First-principles data

When P substituting for Ni at the coincidence interface of Si-terminated NiSi2(111) with O-terminated α-quartz SiO2(0001) (Ni replaced by a solute atom 2.3 Å from the interface, coverage one solute per 0.88 nm², 7 and 4 surface cells matched, relative rotation 19.1°, SiO₂ strained 2.4% and 2.4%) is calculated with DFT-r2SCAN (remark: not checked against measurements; an idealized interface, with no sites tried inside the SiO2; the partner has distorted; may depend strongly on the coverage), the segregation energy relative to a substitutional site in bulk NiSi₂ (negative = favorable segregation) is -0.99 eV.

When substitutional arsenic on the nitrogen site neighboring a nitrogen vacancy defect (As_N–Vac_N) in wurtzite gallium mononitride (P6₃mc, No. 186) (net magnetization 0 μB (q = +1), 1 μB (q = 0), metastable geometry for q = +1) is calculated with DFT-r2SCAN, the configuration coordinate displacement ΔQ for the +1/0 transition is 3.06 amu^½ Å and the largest atom displacement on changing charge state, +1/0 is 0.20 Å.

We ran DFT-HSE06 on interstitial H near the Al₂O₃/Si(001) interface (0.2 Å into the amorphous Al2O3 from interface 1, the upper (001) face of Si against Al2O3, bonded to 1 O at charge +1, bonded to 1 Si at charge -1) (remark: one site in one model; a metastable level; includes a wider rearrangement of the stack; its rebonding leaves an atom further out short of a bond; not converged with the cell's size; its depth differs with its charge; this method missed its lab check) and found that its trap energy ET − EV for the +1/0 transition, referenced to the Si valence band is 1.04 eV, its trap level depth Ec − Et for the +1/0 transition, relative to Ec of silicon is 0.08 eV, its trap energy ET − EV for the +1/0 transition, with respect to the a-Al₂O₃ valence band is 3.25 eV and its (+1/0) charge transition level below the CBM of amorphous Al₂O₃ is 2.19 eV.

When an As vacancy with added H near the interface of Al2O3 on cation-terminated In0.5Ga0.5As(001) (2.0 Å into the In0.5Ga0.5As from interface 1, the upper cation-terminated (001) face of In0.5Ga0.5As against Al2O3) is calculated with DFT-r2SCAN (remark: one site in one model; includes a wider rearrangement of the stack; not checked against measurements), the energy of reaction for passivation, with the atomic chemical potential fixed by H₂ molecules and EF at the centre of the In₀.₅Ga₀.₅As band gap (negative if energy is released) is 0.03 eV.

We ran RPBE on diffusion of the interstitial C along the (114)[1-10] symmetric tilt grain boundary in C11b WSi2 (remark: not checked against measurements) and found that its diffusion barrier along [11̄0] is 1.57 eV, its diffusion barrier along [221̄] is 1.57 eV, its lowest-direction migration energy relative to bulk is 0.78 eV and its migration barrier in the easiest direction minus the bulk's, plus the segregation energy is -1.75 eV.

We ran DFT-r2SCAN on a free-standing 1.6 nm diameter [2-1-10] nanowire of Al3Ir (P63/mmc) (56 atoms per repeat, as Al42Ir14) (remark: partly reconstructed from the ideal cut) and found that its average relaxation-induced bond strain with respect to the ideal as-cut geometry is -0.2 % and its maximum transverse internuclear separation d_max in the wire is 14.6 Å.

When the reaction Co(iPr-amd)2(g) + 4 SiH3Cl(g) → CoSi2(s) + 2 HiPr-amd(g) + 2 SiCl2(g) + 5 H2(g) (HiPr-amd: N,N'-diisopropylacetamidine, iPr-amd: N,N'-diisopropylacetamidinate) is calculated with optB88-vdW//rev-vdW-DF2 (remark: this method missed its lab check, putting depositions too far uphill), the ΔE_elec of reaction is -0.45 eV, the ΔG_rxn (200 °C, each gas at 1 bar) is -3.01 eV, the ΔG_rxn (300 °C, each gas at 1 bar) is -3.52 eV and the ΔG_rxn (400 °C, each gas at 1 bar) is -4.03 eV.

We ran HSE06 on r²SCAN+rVV10 geometries on a freestanding (010)-oriented nonpolar Pbcn Hf₀.₅Zr₀.₅O₂ thin film with a thickness of 6 cation layers (orientation given in the axes of a 4.9 × 5.7 × 5.2 Å cell, Hf planes alternating with Zr planes, 1 H₂O per surface, in-plane cell area 26 Å²) (remark: not checked against measurements; it may have no barrier to the lower form; sensitive to the arrangement of H; only metastable; the k-mesh can miss a band edge) and found that its electron affinity (E_vac − bulk EC), higher-E_vac face is 1.97 eV and its bulk-referenced electron affinity (lower-vacuum-level side) is 1.45 eV.

We ran DFT-r2SCAN on substitutional zirconium on the indium site neighboring the oxygen self-interstitial (Zr_In–Oᵢ) in bixbyite diindium trioxide (charge -1, C1 symmetry, local vibrational mode: the 3rd highest of 5, mostly of atoms other than the defect's O) (remark: its lab check passed, but had no case like this; may lie within the host's longitudinal optical band) and found that its harmonic vibrational frequency is 659 1/cm, its ω_harm (80-site cell, 1 k-point) is 683 1/cm, its harmonic wavenumber after ¹⁶O → ¹⁸O isotopic substitution of the defect's oxygen is 656 1/cm and its localized-mode frequency in the harmonic approximation with an O at 2.46 Å from the defect's O labeled as ¹⁸O rather than ¹⁶O is 653 1/cm.

We ran harmonic transition-state theory on optB88-vdW//rev-vdW-DF2 on the step in which adsorbed RuF₅ and adsorbed AlH₃ react to give adsorbed AlH₃F and adsorbed RuF₄ on Al/Ru-terminated RuAl(110) (remark: the same calculation in rev-vdW-DF2 missed its lab check on barriers) and found that its log10 of the site-normalized backward rate constant in s⁻¹ at unit coverages, 300 °C is -0.3.

We ran DFT-r2SCAN on vacancy-mediated cobalt diffusion in AlOs (Pm3̄m, No. 221) (substitutional on the Os site, paired with V_Os) (remark: not checked against measurements) and found that its solute–vacancy binding energy (positive = attractive) is 0.04 eV.

When an added W atom in a-Si₃N₄ (q = 0, cell-to-cell mean) is calculated with HSE06 on r²SCAN geometries (remark: not checked against measurements; a learned potential made the glass; the guest binds to a flaw of the glass in some cells; a saddle is unconfirmed; a lower path may be missing; the glass settles at the lowest site, which raises the barrier), the migration barrier over 10 Å from the lowest-energy site is 5.28 eV.

We ran rev-vdW-DF2 on the band of the Si-O stretch of OH bonded to Si (the higher in wavenumber of 2 such; one mode per cell) at the reacting site after the step O-Ru(C5H5)(CO)2* + H2O → O-Ru(OH)(CO)2* + CpH (earlier: RuCpEt(CO)2 binds at O-H and loses Et as C2H6) on α-cristobalite SiO₂(101) surface with 4.9 single silanol groups per nm² (simulation cell of 1.6 nm²) (remark: such values missed their lab check in r2SCAN+rVV10; the product may have lower forms) and found that its harmonic frequency is 943 1/cm.

We ran RPBE on diffusion of the interstitial Cu along the Σ11 (113)[1-10] symmetric tilt grain boundary in rock-salt TiN (remark: not checked against measurements; a path might leave an antisite behind) and found that its diffusion barrier along [332̄] is 2.74 eV, its lowest-direction migration energy relative to bulk is -0.42 eV and its migration barrier in the easiest direction minus the bulk's, plus the segregation energy is -7.31 eV.

We ran DD-PBE0 on HSE06 geometries on Mo on Si's site in 3C-SiC (F-43m) (3C polytype, charge 0, spin 1, about Td symmetry, nucleus: Si with 4 C at 1.89 Å, 4.36 Å from the atom with the most spin, mean of 6 alike) (remark: the isotropic part lacks core polarization) and found that its Fermi-contact hyperfine coupling a for silicon-29 is -0.92 MHz and its anisotropic ²⁹Si hyperfine constant b (A∥ = a + 2b) is -0.18 MHz.

We ran DD-r²SCAN on Tc on Al's site in wurtzite AlN (P63mc) (net spin 0 μB at charge 0 and 1 μB at charge -1, in a metastable form at charge -1) (remark: a lower electronic state was found) and found that its transition level ε(0/-) measured from the VBM is 4.71 eV and its transition level ε(0/-) measured down from the CBM is 1.94 eV.

We ran RPBE on r²SCAN geometries on the recoil ejection of O from the surface of initially adsorbate-free W(110) slab with O added at an areal density of 21.2 nm⁻² (PKA: outermost O with 1 O–W bond to the surface, direction: outward normal, cell: 0.85 nm², temperature: 0 K) (remark: the same calculation in r2SCAN missed its lab check on differences between elements' cohesive energies) and found that its E_removal (neutral O to infinite separation, unrelaxed) is 7.81 eV.

When the aqueous equilibrium [Cr(C3H4N2)(H2O)5]³⁺ + C3H4N2 ⇌ [Cr(C3H4N2)2(H2O)4]³⁺ + H2O (ligand, in any protonation state: imidazole) is calculated with PBE0-D3(BJ)/SMD//B3LYP-D4 with 12 explicit outer waters (remark: the same calculation in ωB97M-V/SMD missed its lab check; the method's mean absolute error on like measurements is 3.3 log units), the common logarithm of the equilibrium binding constant at 25 °C is 4.3.

When the aqueous cleavage of the Si-Ge bond of Si(OH)2F-GeH3 (a cluster model of SiGe) by water (3 further explicit waters, in pure water, associative path) is calculated with r²SCAN-D4/SMD//B3LYP-D4 (remark: this method missed its lab check), the relative free energy of the product complex (PC) at 25 °C, with the sum of the isolated reactants set to zero is -90.6 kJ mol⁻¹.

We ran DFT-PBEsol on antisite disorder in TiSi (Pnma) (long-range order parameter 0.75, where 1 is ordered and 0 random, begun with parallel moments) (remark: the lattice partly rebuilt itself on relaxing; a cell changed shape, which a film might not allow; relaxed without spin) and found that its atomic RMSD from ideal lattice sites is 0.46 Å and its peak principal strain w.r.t. the perfect crystal of equal volume, any cell, error up to 2 percentage points is 3.8 %.

When the 2nd intermediate of F⁻ cleaving the Si–N bond of SiF₃–NHSi(OH)₃ (cluster model, silicon nitride) in aqueous solution (3 further explicit waters, etchant at 1 mol/L, associative path; at this point: adduct) is calculated with ωB97M-V/SMD//B3LYP-D4, the Wiberg bond index of the Si–N bond to the leaving group is 0.64, the intrinsic atomic orbital partial charge on the central silicon atom is 1.95 e, the IAO-derived partial atomic charge on the N being displaced is -1.23 e and the Wiberg bond index of the newly formed Si–O bond is 0.34.

When a boron adatom on iron (100) is calculated with r²SCAN+rVV10 (remark: not checked against measurements), the ΔE_ads from the free atom (negative = exothermic) is -6.688 eV.

When gaseous MgMe (name: methylmagnesium) is calculated with binary-encounter-Bethe (BEB) theory on G0W0 levels//ωB97X-D3(BJ) (remark: this method missed its lab check), the total electron ionization (EI) cross-section maximum is 7.41 Å².

We ran r²SCAN molecular dynamics on one impact of a neutral 25 eV Ar atom on Si(100)-(2×1)-H (one per dimer atom) with 3.4 F per nm² in place of H (perpendicular incidence, path 1.44 Å from F lying 1.5 Å above the top and 1.75 Å from Si lying at the top itself, slab temperature 0 K, depths referenced to the highest host atom, positive downward) (remark: one trajectory, not a mean) and found that its slab KE at t = 1.2 fs is 0.00 eV, its slab KE at t = 7.1 fs is 0.00 eV, its slab KE at t = 13 fs is 0.03 eV, its slab KE at t = 19 fs is 0.61 eV, its slab KE at t = 25.4 fs is 2.95 eV and its slab KE at t = 32.1 fs is 4.52 eV.